{"compound": "LiSbO2", "space_group": "R-3m", "method": "LDA", "energy of formation [eV/atom]": -1.54}